DFT results

AgCu<sub>2</sub>Al<sub>3</sub>O<sub>6</sub> (C2/m); DFT (PBEsol) (remark: without LO-TO splitting); ω<sub>max</sub>(Γ) 736 cm^-1
β-Si<sub>3</sub>N<sub>4</sub>, (0001)-oriented surface, 7.3 Å slab; rVV10; electron affinity 4.02 eV [observed: Si3N4 (amorphous): electron affinity 2.1 eV]
Ti<sub>3</sub>NbN<sub>4</sub> (R-3m), (11-20)-oriented surface, 4.5 Å slab; DFT-LDA; mean nearest-neighbour (NN) spacing 2.036 Å; film thickness measured between the outermost atomic centers 2.962 Å; minimum nearest-neighbour distance 1.968 Å
BSb, (110) film, ca. 8 Å thick, outermost antimony exchanged for nitrogen; DFT (PBE); IP 5.40 eV
ThWB<sub>4</sub> (Cmmm), Mo<sub>W</sub> center, substituted fraction x = 1/4; DFT (PBEsol); substitutional energy -0.22 eV
Mg2CdZnTe2O2 (Pm); DFT (PBEsol); polycrystalline shear modulus in the Voigt-Reuss-Hill approximation 21.94 GPa; E<sub>Hill</sub> 58.73 GPa; highest zone-center phonon frequency of the computed cell 562.1 cm^-1; Hill-averaged Poisson ratio 0.339; polycrystalline longitudinal sound velocity 4.069 km/s; transverse wave speed c<sub>T</sub> in a polycrystalline solid 2.011 km/s
Mn<sub>2</sub>FeNi (P4/mmm), (110)-oriented surface, 4.0 Å slab; DFT (PBEsol); magnetization M 2.73 μ_B/atom
PbGe (F-43m); r2SCAN meta-GGA; mean density of states in a window of roughly ±0.2 eV centred on E<sub>F</sub> 0.163 states/eV per atom; ⟨v<sub>F</sub>⟩ 7.765 10⁵ m/s
GaS (R-3m), sheet, layer count 2; PBE+D3(BJ); mean nearest-neighbour (NN) spacing 2.346 Å; thickness between the outermost atoms 12.32 Å; average layer-to-layer distance 7.699 Å
Zr2SSeTe2 (P3m1), Br dopant on a Te site (site 1 of 2), 1 in 8; DFT-LDA; mean density of states in a window of roughly ±0.4 eV centred on E<sub>F</sub> 0.523 states/eV per atom
Ga2AlAs2Sb (Cm); DFT (PBE); CBM effective mass 0.03 mₑ
In2GaAlP4 (P3m1), Pb substituting for Ga, 1 in 4; HSE03 (remark: doubtful: the step to a band edge, which was taken from another method's bands, may not hold here); theoretical energy of the lowest unoccupied state relative to the highest occupied state 0.000 eV
BiSi<sub>15</sub> (P1), widely separated impurity pair; PET-OMAD-S (machine-learned potential); pair interaction energy (negative = attractive) 0.141 eV
CdHgZn<sub>2</sub>S<sub>4</sub> (P3m1); HSE06@PBE; theoretical lowest direct band-gap energy E<sub>dir</sub> 1.562 eV
MnFe<sub>2</sub>CoNi<sub>2</sub> (P2/m), (001)-oriented surface, 6.1 Å slab; DFT (PBE); surface energy γ 1.85 J m⁻²
B11 TiAg, (110)-oriented surface, 6.1 Å slab; DFT (PBEsol); mean nearest-neighbour (NN) spacing 2.768 Å; film thickness measured between the outermost atomic centers 4.095 Å; minimum nearest-neighbour distance 2.712 Å